Computed values

Task: estimate the HSE06 hybrid DFT result for the P_Si substitutional defect near the interface of HfO2/SiO2-capped Si0.75Ge0.25(001) strained to Si (Si0.75Ge0.25 side, 7.3 Å from interface 1, i.e. the upper (001) face of Si0.75Ge0.25 meeting SiO2) (remark: one site in one model; shallow levels aren't counted).
Answer: charge state with the lowest formation energy at every Fermi level in the Si0.75Ge0.25 gap 1 e

Q: What does RPBE on r²SCAN geometries give for vacancy-mediated Ta diffusion in rhodium silicide (RhSi) (#62) (Rh-substitutional, in a pair with V_Rh, axes chosen so that c > a > b) (remark: not checked against measurements; an upper bound; activation energies built on it missed their lab check)?
A: The migration energy along [010] is 2.59 eV, the upper bound on the migration barrier within the (001) plane is 2.76 eV, the upper limit on the migration energy for diffusion in all three dimensions is 3.04 eV and the maximum saddle-point energy of the dopant-moving jumps, with the lowest dopant–vacancy pair as zero is 1.95 eV.

Task: estimate the r2SCAN meta-GGA result for a Zn atom (bonded to 4 O at 1.93 to 2.05 Å) in amorphous In-Zn oxide (In:Zn = 1:3) (defect-free, quenched sample 5) (remark: such values missed their lab check; a learned potential made the glass; the sign means little, as η is near 1).
Answer: zinc-67 quadrupolar coupling C_Q 21.0 MHz and η_Q 0.91

Task: estimate the optB88-vdW//rev-vdW-DF2 result for CH3C* on Rh(100) (periodic surface cell of 1.16 square nanometres).
Answer: mean reaction energy per adsorbate for forming the adlayer from CH4(g) and H2(g), at 0.9 nm⁻² 0.83 eV, mean reaction energy per adsorbate for forming the adlayer from CH4(g) and H2(g), at 3.4 nm⁻² 0.84 eV, mean reaction energy per adsorbate for forming the adlayer from CH4(g) and H2(g), at 5.2 nm⁻² 0.87 eV, mean reaction energy per adsorbate for forming the adlayer from CH4(g) and H2(g), at 6.9 nm⁻² 0.91 eV, mean reaction energy per adsorbate for forming the adlayer from CH4(g) and H2(g), at 7.7 nm⁻² 1.08 eV and mean reaction energy per adsorbate for forming the adlayer from CH4(g) and H2(g), at 8.6 nm⁻² 1.23 eV

Q: What does RPBE on r²SCAN geometries give for Os on Al's site in RuAl (Pm-3m) (remark: not checked against measurements)?
A: The defect formation energy of dissolved Os, chemical potentials fixed by bulk Os and bulk Al is 2.02 eV.

Q: What does LAK ΔSCF on r²SCAN geometries give for an O atom (neighbours Ga at 1.84 Å (which has 4 O), Ga at 1.84 Å (5 O), Zn at 2.05 Å (4 O)) in amorphous GaZnO_x (Ga/Zn = 2/1) (sample 5, generated by quenching, no defect introduced) (remark: not checked against measurements; a learned potential made the glass)?
A: The O 1s binding energy relative to the average for oxygen in the defect-free film is 0.05 eV.

Q: What does HSE06 on r²SCAN geometries give for substitutional Cu on the Si site at the 30° Shockley partial dislocation in silicon (Si) (#227) (Burgers vector 1/6⟨112⟩, line along ⟨110⟩, glide plane (111), core structure: glide set, with its core atoms paired along the line, one defect per 15.4 Å of line) (remark: the same calculation in r2SCAN missed its lab check)?
A: The binding energy to the dislocation in charge state -1 (positive = attractive) is 1.47 eV and the binding energy to the dislocation in charge state 0 (positive = attractive) is 1.40 eV.

Q: What does r2SCAN meta-GGA give for a Zn atom (bonded to 4 O; 2.43 Å from the defect) at interstitial H (charge -1; as a hydroxyl; nearest metals Zn at 2.4 Å, Zn at 2.4 Å, Zn at 2.4 Å, Zn at 2.4 Å and In at 2.5 Å) in amorphous InZnO_x (In/Zn = 1/2) (remark: such values missed their lab check; a learned potential made the glass; it may ionize in a larger cell; metals trap two of the electrons, and in HSE06 such forms are almost never as stable as charge +1)?
A: The zinc-67 quadrupolar coupling C_Q is 21.8 MHz and the η_Q is 0.50.

Q: What does DD-PBE0 on HSE06 geometries give for the (V_O–Zr_Hf) defect complex in o-hafnium oxide (#29) (charge +1, spin 1/2, on the O site with 3 Hf at a mean 2.10 Å, about C1 symmetry, nucleus: Hf with 6 O at 2.01 to 2.22 Å, 3.92 Å from the atom with the most spin) (remark: the electron may be partly the host's own)?
A: The site spin magnetisation (Voronoi-cell integration) is 0.138 electrons.

Q: What does GGA-PBEsol give for single-layer α-In2Se3-structured Ga2Se2Te with atomic planes Se/Ga/Se/Ga/Te from the bottom up (reference: polar form with bottom tetrahedral metal, AbCaB configuration with both cations octahedral and the middle anion centred, at its own equilibrium lattice constant) (remark: not checked against measurements; rough, as the gap is nearly or fully closed; the gap closes away from the polar form, so it's sensitive to the k-mesh)?
A: The energy difference ΔE with respect to the polar phase is 226.59 meV per 5-atom cell.

Q: What does r²SCAN+rVV10//rev-vdW-DF2 give for CH3C(O)CHC(CH2)O* scission to CH3C(O)CHCCH2* + O* on Si-terminated IrSi (011) (axis convention b < a < c) precovered by 15.3 Si nm⁻² (periodic surface cell of 1.57 square nanometres) (remark: the same calculation in rev-vdW-DF2 missed its lab check on clean surfaces' barriers; the barrier may be too high, as the path starts above the reactants' lowest state; the surface itself rearranges; the layer is metastable)?
A: The transition-state energy relative to that on the clean surface, both referenced to the gas phase is -0.20 eV.

Task: estimate the binary-encounter-Bethe (BEB) theory on Hartree-Fock orbitals with an ωB97M-V threshold result for gaseous Zr(OMe)4(OMe2) (name: (dimethyl ether)tetramethoxozirconium) (remark: not checked against measurements).
Answer: total cross section for ionization by electron impact at 70 eV 28.3 Å², total cross section for ionization by electron impact at 100 eV 28.4 Å², total cross section for ionization by electron impact at 200 eV 23.5 Å², total cross section for ionization by electron impact at 500 eV 14.3 Å² and total cross section for ionization by electron impact at 1000 eV 8.75 Å²

Task: estimate the LAK on r²SCAN geometries result for an O atom (bonded to 2 In, 1 Ga and 1 Zn; 3.65 Å from the defect) at an O vacancy (charge +2; the missing O was bonded to 2 In and 1 Ga; nearest metals In at 2.5 Å, Ga at 2.6 Å, In at 2.6 Å, In at 3.2 Å and In at 3.5 Å) in In-Ga-Zn oxide (amorphous, 4:1:1 metal atomic ratio) (remark: such values missed their lab check; a learned potential made the glass; the sign means little, as η is near 1).
Answer: ¹⁷O C_Q -1.66 MHz

Task: estimate the ωB97M-V/C-PCM//B3LYP-D4 result for the aqueous cleavage of the Si-Ge bond of SiH2(OH)-GeH3 (a cluster model of SiGe) by water (helped by NH3) (3 further explicit waters, etchant at 1 mol/L, associative path) (remark: this method missed its lab check; the change with temperature is unreliable; ωB97M-V's barriers for Ge and SiGe are far above those from measured etch rates).
Answer: log10 of the Eyring rate constant per bond (s⁻¹) at 80 °C and 1 M etchant 3.5

Task: estimate the DD-PBE0 on HSE06 geometries result for the (V_In–Se_P) defect complex in indium phosphide (InP) (charge -1, spin 1/2, about Cs symmetry, nucleus: P with 3 In at 2.51 to 2.53 Å, 4.02 Å from the atom with the most spin, mean of 2 alike) (remark: the isotropic part lacks core polarization).
Answer: A_iso(³¹P) 59.6 MHz and ³¹P dipolar HFC A_dip (A∥ = A_iso + 2A_dip) 9.07 MHz

Task: estimate the DD-r²SCAN result for the (P_Si–Ge_Si) defect complex in beta-silicon nitride (#176) (spin-polarized, total moment 1 μB at charge state 0 and 0 μB at charge state -1, not the lowest-energy structure but a metastable one at charge state 0) (remark: one charge is never the lowest (negative U); it has rearranged away from the named sites).
Answer: total mass-weighted distortion ΔQ (0/-1) 8.55 amu^½ Å and largest single-atom relaxation between charge states 0 and -1 1.40 angstrom

Task: estimate the rev-vdW-DF2 result for atomic Ni adsorbed on Si-terminated NiSi2(111) precovered with 7.8 Si per nm² (periodic surface cell of 1.15 square nanometres) (remark: this method missed its lab check on clean surfaces).
Answer: ΔE_form vs. Ni(s) -0.35 eV and coverage-induced change in adsorption energy from the clean surface (positive if weaker) -0.07 eV

Q: What does harmonic transition-state theory on RPBE//rev-vdW-DF2 give for the dissociation of adsorbed SiHCl3 into adsorbed SiCl3 and H on CO-precovered Ni/Si-terminated NiSi(111) (8.6 CO/nm²) (periodic surface cell of 1.16 square nanometres) (remark: the surface itself rearranges; may be too fast, as any rise to the separated fragments isn't counted)?
A: The log10 γ (reaction probability per gas-phase collision with the surface, no blocking by the layer, 300 °C) is -33.2.

Q: What does r²SCAN molecular dynamics give for the recoil ejection of GeCl from the surface of Si0.5Ge0.5(100)-(2×1), with one H on each dimer atom, then modified (H replaced by Cl: 4.9 per nm²) (kick along the outward normal to the group GeCl as a whole, which has 2 Ge-Si and 1 Ge-Ge bonds to the surface and whose Ge lies 2.10 Å below the highest atom, 1.22 nm² cell at 0 K, one trajectory after a recoil of 7.221 eV)?
A: The net potential-energy increase ΔE_p after 16.19 fs is 0.93 eV, the net potential-energy increase ΔE_p after 31.59 fs is 2.42 eV, the net potential-energy increase ΔE_p after 51.39 fs is 3.78 eV, the net potential-energy increase ΔE_p after 75.59 fs is 4.42 eV, the net potential-energy increase ΔE_p after 104.19 fs is 4.74 eV and the net potential-energy increase ΔE_p after 139.39 fs is 5.31 eV.

Task: estimate the G0W0@ωB97X-D3(BJ)//ωB97X-D3(BJ) result for gaseous Al(OAc)2 (name: bis(acetato)aluminium) (remark: not checked against measurements).
Answer: BE of occupied level 13 (levels counted from the highest, degeneracies grouped) 18.8 eV, BE of occupied level 14 (levels counted from the highest, degeneracies grouped) 19.3 eV, BE of occupied level 15 (levels counted from the highest, degeneracies grouped) 24.7 eV, BE of occupied level 16 (levels counted from the highest, degeneracies grouped) 30.7 eV and BE of occupied level 17 (levels counted from the highest, degeneracies grouped) 34.1 eV

Task: estimate the r2SCAN meta-GGA result for C on O's site next to interstitial H in alpha-Al2O3 (R-3c) (net spin 0 μB at charge +1 and 1 μB at charge 0) (remark: a lower electronic state was found; such energies were too low in their lab check).
Answer: vertical emission energy for radiative electron capture at charge state +1 1.10 eV, vertical photoionisation energy for electron release from charge state 0 7.08 eV, vertical PL energy, valence band hole captured by the defect at q = 0 0.07 eV and vertical absorption energy for exciting a valence band electron to the defect at charge +1 6.05 eV

Task: estimate the r²SCAN+rVV10 result for a shorted capacitor of wurtzite Al0.67Sc0.33N (0001) between Pt(111) electrodes (8 cation planes thick, ordered alloy with zigzag chains of the rarer cation, fcc Pt strained to fit the film, abrupt single-domain model, polarized from bottom to top, with one added H atom in the layer of cation plane 4 from the bottom, one per 55 Å², neutral cell, planes counted from the interface that the polarization points away from) (remark: not checked against measurements).
Answer: mean Bader charge per cation in cation plane 1 2.23 e, mean Bader charge per cation in cation plane 2 2.23 e, mean Bader charge per cation in cation plane 3 2.23 e, mean Bader charge per cation in cation plane 4 2.23 e, mean Bader charge per cation in cation plane 5 2.23 e and mean Bader charge per cation in cation plane 6 2.22 e

Q: What does r2SCAN meta-GGA give for a Zn atom (bonded to 4 O; 2.85 Å from the defect) at an O vacancy with one H 2.2 Å away (charge -1; as H on metal; the missing O was bonded to 2 Ga and 1 Zn; the metals nearest to the vacant site are Ga at 1.6 Å, Zn at 1.7 Å, Ga at 2.7 Å, Zn at 3.1 Å and Zn at 3.2 Å) in In-Ga-Zn oxide (amorphous, 1:1:2 metal atomic ratio) (remark: not checked against measurements; a learned potential made the glass; metals trap two of the electrons, and in HSE06 such forms are almost never as stable as charge +1; includes a lasting rearrangement of the glass; without the cell's charged background, about 0.2 eV higher per unit of positive charge; with the core hole its sign may differ)?
A: The initial-state Zn 1s core-level binding energy shift relative to the Zn average in the defect-free film is -0.02 eV and the Zn 1s binding energy shift without final-state effects, relative to the same atom in the absence of the defect is 0.14 eV.

Task: estimate the HSE06 on r²SCAN geometries result for the nearest metal to an H on metal at an O vacancy holding one H (charge -1; with two electrons trapped on metals) in amorphous InGaZnO4 (cooled at 270 K/ps) (remark: such values missed their lab check; a learned potential made the glass; most sites may ionize in a larger cell; some sites aren't minima in HSE06; some sites include a lasting rearrangement of the glass; most sites are probably less stable than at charge +1).
Answer: ⁷¹Ga QCC magnitude (C_Q), avg. of 14 sites where the metal is Ga 22.3 MHz, min abs(C_Q) of ⁷¹Ga for 14 sites with Ga as that atom 7.9 MHz, ⁷¹Ga nuclear quadrupole coupling constant C_Q (largest absolute value, 14 sites with Ga in that position) 39.9 MHz, 1σ dispersion of the absolute quadrupole coupling constant C_Q of gallium-71 over 14 sites occupied by gallium 7.8 MHz and average absolute C_Q of ⁷¹Ga, 4 sites with 4 O and 1 H neighbours 18.8 MHz